## Mo2WSe6 in #8, at 1 GPa
HSE06+D3 results
average volume per atom: 19.6 Å³ per atom

## RuCu2Al3 in P4/mmm
DFT (LDA) results
average volume per atom: 12.7 Å³ per atom

## KAg2PTe4 in #121
r²SCAN+D4 results
average volume per atom: 31.7 Å³ per atom

## BaSnF6 in R-3m, -1% uniaxial strain along [11-20]
r²SCAN+SOC results
average volume per atom: 15.1 Å³ per atom